Y3CuSnS7 (P63): theory against experiment

Lattice constant a. In the lab it is 9.677 Å (hexagonal). Calculations give 9.737 Å with r2SCAN and 9.723 Å with HSE06.

Lattice constant c. Measurements give 6.172 Å (hexagonal). Calculations give 6.232 Å with HSE06 and 6.25 Å with r2SCAN.

Density. In the lab it is 4.468 g/cm³ (hexagonal, calculated from X-ray cell). Calculations give 4.383 g/cm³ with HSE06, 4.37 g/cm³ with r2SCANh and 4.35 g/cm³ with r2SCAN.